L12 Pt3Ag (space group Pm-3m) by HSE06 hybrid DFT -> calculated band gap 0.00 eV